DFT results

Crystal & Case & Method & Remark & Bader charge of Cl (ground state) [e] & Bader charge of Cl (with the core hole, counting its charge) [e] & Adsorbate's gain of Bader electrons with the core hole (which overstates the charge transfer) \\
\hline
bare AlN(10-10) & Cl atom (in Cl3Si; bonded to Si, and to Al of the surface) of reacted SiCl4 (split into Cl3Si (on Al and N) and Cl (on Al)), coverage 1.08 per nm² & r²SCAN on r²SCAN+rVV10 geometries & other products may be lower & -0.80 & -0.07 & 0.18 \\